Calculated properties

HSE06 hybrid DFT predicts that the point defect B_As in alpha-arsenic telluride (C2/m) (on the 4i site with 6 Te neighbours at a mean 2.88 Å) (remark: this charge state isn't settled) has a nearest-neighbour B–Te distance, charge state 0 of 2.24 Å and an off-center displacement of B (charge state 0) of 1.09 Å.
HSE06 + Boltzmann transport with a constant relaxation time gives In3S4 (Fd-3m) (r2SCAN structure) (remark: the same calculation in r2SCAN missed its lab check on Hall coefficients for a constant mean free path) a normal Hall coefficient at 295 K (low field, negative for n-type conduction) of -7.99 ×10⁻¹⁰ m³/C.
ωB97M-V//PBE0-D3(BJ) gives the gas-phase reaction Al(NEtMe)3 → Al(NEtMe)2 + NEtMe (remark: not checked against measurements) a bond dissociation energy at 298 K (as an enthalpy) of 393.4 kJ mol⁻¹, a reaction Gibbs free energy at 298 K and 1 bar of 334 kJ mol⁻¹, a reaction Gibbs free energy at 500 K and 1 bar of 292 kJ mol⁻¹ and a reaction Gibbs free energy at 700 K and 1 bar of 251 kJ mol⁻¹.
HSE06 on r2SCAN+rVV10 geometries predicts that wurtzite GaN alloyed with Sc at 8.33% of the cation sites ((0001) film at +2% biaxial strain, one quasi-random Ga44Sc4N48 cell, lowest unconstrained path found for polarization reversal in 48 formula units) has a theoretical energy band gap (at the transition state) of 3.0 eV.
transition-state theory on r2SCAN+rVV10 gives the reaction O-H* + HfI4 → O-HfI3* + HI at a full inhibitor layer of (dimethylamino)trimethylsilane (bound by SiMe3(NMe2) + H* → SiC3H9* + C2H7N; 2.8 per nm²), less one molecule per cell, on non-crystalline SiO2 with 4.1 surface OH groups per square nanometer (1.45 nm² cell, gas at 10 Pa) (remark: not checked against measurements; one patch of a glass that a learned potential made; the slab has a lower form; with estimated vibrations) a lg(k_des/s⁻¹) for gaseous product desorption, T = 250 °C of 12.1 and a log10 of the reaction probability per impingement at T = 250 °C of -4.5.
transition-state theory on r2SCAN+rVV10 predicts that the reaction Ru(EtCp)2 → C14H17Ru* + H* (by C-H scission; Ru(EtCp)2 = bis(ethylcyclopentadienyl)ruthenium) on clean W(110) surface (1.13 nm² cell, gas at 10 Pa) (remark: this method missed its lab check on sticking probabilities; crowded by its periodic images) has a base-10 logarithm of the reverse rate coefficient in s⁻¹ at 250 °C of 3.5 and a log10 of the reaction probability per impingement at T = 250 °C of 0.0.
r2SCAN-D4//ωB97X-D3(BJ) predicts that the gas-phase dissociative electron attachment e⁻ + BMe2(CH2tBu) → BMe2 + CH2tBu⁻ (remark: not checked against measurements) has a 0 K thermochemical threshold energy of 3.92 eV.
optB88-vdW//rev-vdW-DF2 predicts that the reaction Rh(hfac)(CO)2(g) + 1/2 Al(CH3)3(g) → Rh(s) + 1/2 Al(hfac)(CH3)2(g) + 1/2 Hhfac(g) + 1/4 C2H4(g) + 2 CO(g) (Hhfac: hexafluoroacetylacetone (enol), hfac: hexafluoroacetylacetonate) (remark: this method missed its lab check, putting depositions too far uphill) has a ΔE_elec of reaction of 0.46 eV, a ΔG at 200 °C with each gas at 1 bar of -0.79 eV, a ΔG at 300 °C with each gas at 1 bar of -1.03 eV and a ΔG at 400 °C with each gas at 1 bar of -1.27 eV.
transition-state theory on optB88-vdW//r2SCAN+rVV10 predicts that B2H6 adsorbed on clean p(2×2)-reconstructed Si0.5Ge0.5(100) surface with asymmetric dimers (1.22 nm² cell) (remark: not checked against measurements; one random arrangement of the alloy) has an E_a(molecular desorption, 250 °C) in the Arrhenius rate law of 0.33 eV, a log10 of the rate constant for non-dissociative desorption in s⁻¹ at 150 °C of 11.4, a log10 of the rate constant for non-dissociative desorption in s⁻¹ at 250 °C of 12.2, a log10 of the rate constant for non-dissociative desorption in s⁻¹ at 350 °C of 12.7 and a log10 of the rate constant for non-dissociative desorption in s⁻¹ at 450 °C of 13.0.
detailed balance with unit sticking on optB88-vdW//rev-vdW-DF2 predicts that Ru(0001) with adsorbed CH2CO (remark: the same calculation in rev-vdW-DF2 missed its lab check on binding energies) has a common logarithm of the desorption rate coefficient k_des in s⁻¹ at 200 °C of -2.9, a common logarithm of the desorption rate coefficient k_des in s⁻¹ at 300 °C of 0.7 and a common logarithm of the desorption rate coefficient k_des in s⁻¹ at 400 °C of 3.2.
RPBE + transition-state theory with a kT/h prefactor predicts that a regular Si-N bond near the interface of Si3N4 on Si(001) (0.5 Å into the Si from interface 1, total charge 0, reaction: Si-N + H2O → Si-OH + H-N) (remark: one path at one site in one model; not checked against measurements) has a zero-point-corrected log10 of the reverse reaction rate in s⁻¹ at 125 °C of 6.2 and a zero-point-corrected log10 of the reverse reaction rate in s⁻¹ at 400 °C of 9.2.
transition-state theory on r2SCAN+rVV10 predicts that an individual Cu ad-atom on Cu(111) whose topmost layer has one in four atoms replaced by Ti (remark: not checked against measurements; the added element's arrangement is assumed; the prefactor is assumed, and may be tenfold off) has a rate constant k_ex(25 °C) per path for exchange with a surface atom of 1.7 s⁻¹, a rate constant k_ex(100 °C) per path for exchange with a surface atom of 480 s⁻¹, a rate constant k_ex(250 °C) per path for exchange with a surface atom of 300000 s⁻¹ and a rate constant k_ex(400 °C) per path for exchange with a surface atom of 1.1e+07 s⁻¹.